Formula; Symmetry; Case; Theory; Result
Cs₂ScGaI₆; R3̄, #148; -; r2SCAN+rVV10; mean atomic volume 42.6 Å^3/atom
Mg2Hg2In; I4mm; wavelength: 250, thickness: 10; PBE, from the optical spectrum; Drude plasma energy ħω_p 7.81 eV
Li₄FeSb₂; P4₂22, #93; -; r²SCAN; "conduction-band density of states effective mass 3.91 m_e; smallest principal value of the conduction-band effective mass tensor 1.77 m_e; electron effective mass in the heaviest direction 2.10 m_e; energy separation to the next conduction band at the CBM 0.29 eV; hole DOS mass 0.83 m_e; lowest hole effective mass in any crystal direction 0.33 m_e"
Ba₂Sr₂Ti₃GeO₁₂; Pn3̄m, #224; -; r²SCAN; optical dielectric constant calculated with r2SCAN 5.34